strontium monotelluride (SrTe) [P63/mmc, #194] / DFT-PBEsol / energy relative to the rocksalt structure 60.23 meV/atom
zinc-blende SrO [F-43m] / rigid-ion Morse (force field) / energy relative to the rocksalt structure 288.6 meV/atom
RbI [F-43m] / PET-OMAD-S (machine-learned potential) / energy relative to the rocksalt structure 100.2 meV/atom
titanium(III) nitride (TiN) [P63/mmc, #194], initial structure: NiAs type / DFT (LDA) (remark: doubtful: it includes the strain energy of another functional's geometry) / energy relative to the rocksalt structure 261.8 meV/atom
CaO [F-43m] / OFR2 / energy relative to the rocksalt structure 249.6 meV/atom
rubidium chloride (RbCl) [P63/mmc, #194] / DFT (LDA) / energy relative to the rocksalt structure 20.64 meV/atom
SnTe [P63/mmc] / PET-OMAD-S (machine-learned potential) / energy relative to the rocksalt structure 167.6 meV/atom
B2 magnesium monoxide / rigid-ion Morse (force field) / energy relative to the rocksalt structure 513.4 meV/atom
cadmium monoxide (CdO) [P63/mmc, #194] / r²SCAN+D3(BJ) / energy relative to the rocksalt structure 70.69 meV/atom